## pristine NiSi(010) in the Pnma setting with b as the smallest lattice parameter, surface Ni atom (bonded to 4 Si, and to N of the adsorbate; level with the adsorbate-free surface's top heavy atom) beside reacted NF3 (split into N (on Ni and Si) and 3 × F (on Si)), surface coverage 0.89 nm⁻²
r²SCAN ΔSCF on r²SCAN+rVV10 geometries results
remark: its lab check passed, but had no case like this; the thin slab distorts; the surface is metastable, as it has a lower form; its calibration, in a metal, may not carry over; other products may be lower
core-level Ni 2p3/2 binding energy (from the Fermi level, calibrated to one measured line): 852.71 eV

## clean NiAl(110) surface, surface Ni atom (bonded to 6 Al and 4 Ni, and to Si of the adsorbate; 0.1 Å below the adsorbate-free surface's top heavy atom; one of 2 alike) beside intact adsorbed SiCl2, surface coverage 1.08 nm⁻²
r²SCAN ΔSCF on r²SCAN+rVV10 geometries results
remark: its lab check passed, but had no case like this
core-level Ni 2p3/2 binding energy (from the Fermi level, calibrated to one measured line): 853.19 eV
core-level Ni 2p3/2 binding-energy shift (relative to the substrate's own line): 0.31 eV
initial-state part of the Ni 2p3/2 shift (relative to the substrate's own line): 0.31 eV
final-state (screening) part of the Ni 2p3/2 shift (relative to the substrate's own line): 0.00 eV